At the DFT (r2SCAN) level, silver indium sulfide (AgInS2) (R-3m) shows an average QTAIM charge of Ag of 0.36 e, an average QTAIM charge of In of 1.46 e and an average QTAIM charge of S of -0.91 e.
According to r²SCAN+rVV10 shifted to the HSE06 gap, CsNaO (cesium sodium oxide) (P4/nmm) has a direct-transition absorption onset at α = 1 × 10⁴ cm⁻¹ of 3.58 eV, a calculated energy difference ΔE (absorption onset minus band gap) of 0.06 eV, a direct-transition absorption onset at α = 10 × 10⁴ cm⁻¹ of 4.43 eV, a direct absorption coefficient at 589 nm of 0.00 per μm and an ideal solar cell efficiency for a 0.5 μm thick absorber with direct absorption only of 0.9 %.
According to r²SCAN+rVV10, C9H16O5Si2 (C2/c) has a hole eff. mass (b direction) of 8.0 mₑ, an effective mass of holes at an angle of 22° to [101] of 17 mₑ and a [10−1] hole mass of 27 mₑ.
At the r²SCAN shifted to the HSE06 gap level, strontium orthogermanate (Sr2GeO4) (Pna21) shows a long-wavelength refractive index of 1.77, a high-frequency dielectric constant of 3.13, an index of refraction at 589 nm of 1.79, a double refraction at long wavelengths of 0.015, a birefringence at 589 nm of 0.016 and a reciprocal dispersive power of 50.
At the DFT (r2SCAN) level, SrPt3Rh4O12 (strontium platinum rhodium oxide) (Im-3) shows a CIELAB lightness of 66, a colour parameter a* of -9, a CIELAB b* of -1 and a metric chroma C*_ab of 9.
According to DFT (r2SCAN), intermetallic Ba2CuIn3 (Cm) has a 5p-projected electron count per Ba site in the occupied bands of 5.9, a barium 5p band centre (filled states only, Fermi level at zero) of -13.97 eV, a 3d-projected electron count per Cu site in the occupied bands of 9.8, a copper 3d band centre (filled states only, Fermi level at zero) of -2.59 eV, a 5s-projected electron count per In site in the occupied bands of 1.4 and an indium 5s band centre (filled states only, Fermi level at zero) of -5.28 eV.
According to DFT (r2SCAN), intermetallic Sc3NiZn2 (Cmmm) (remark: metallic, and in good metals electrons carry most of the heat) has a bulk modulus divided by modulus of rigidity of 2.00, a longitudinal sound velocity v_L of 5.44 km/s, a shear-wave speed c_s of 2.98 km/s, an average sound velocity of 3.33 km/s, a Debye temp. of 382 K and a minimum lattice thermal conductivity κ_min of 0.94 W/(m K).
According to DFT (r2SCAN), UCoSn (P-62m) has a V/N of 19.6 Å³ per atom.
At the hybrid DFT (HSE06) level, DyPdSb (dysprosium palladium antimonide) (P63mc) (remark: 4f levels left out) shows a calculated energy band gap of 0.00 eV.
At the DFT (r2SCAN) level, LuNiGe2 (lutetium nickel germanide) (Immm) shows a 4s-projected electron count per Ge site in the occupied bands of 1.4, a germanium 4s band centre (filled states only, Fermi level at zero) of -9.17 eV, a 4p-projected electron count per Ge site in the occupied bands of 2.9 and a germanium 4p band centre (filled states only, Fermi level at zero) of -3.71 eV.
At the DFT (r2SCAN) level, intermetallic FeCo2Zn (P4/mmm) shows a formation energy from the elements of -0.04 eV per atom.
At the DFT (r2SCAN) level, ScCu2Ge2 (scandium copper germanide) (P4/nmm) shows a closest Cu–Ge contact distance of 2.30 angstrom and a closest Sc–Ge contact distance of 2.90 angstrom.
At the DFT (r2SCAN) level, intermetallic CaIrGa (Pnma) shows a real permittivity ε′ at 633 nm of 0.43 and an imaginary permittivity ε″ at 633 nm of 24.
At the DFT (r2SCAN) level, Ba2Pd4SnGe3 (barium palladium tin germanide) (P-4m2) shows a G of 25.6 GPa, a Young's modulus of elasticity of 69.4 GPa, a Poisson's ratio (μ) of 0.36, a calculated density of 7.87 g/cm³, a bulk modulus −V(∂P/∂V) of 80.1 GPa and an A^U of 0.91.
According to DFT (r2SCAN), Au8Zn2Si (gold zinc silicide) (Cm) has an average QTAIM charge of Au of -0.30 e, an average QTAIM charge of Zn of 0.68 e and an average QTAIM charge of Si of 1.00 e.
At the r²SCAN+rVV10 level, Au(H5O2)(NO3)4·H2O (C2/c) shows a density of states effective mass for electrons of 25 mₑ, an effective density of states at the conduction band edge at 300 K of 3.2e+21 per cm³, an energy separation between the two lowest conduction bands of 0.00 eV, a hole eff. mass of 25 mₑ, a valence-band density-of-states effective mass of 12 mₑ and a valence band effective density of states N_v at 300 K of 1.1e+21 per cm³.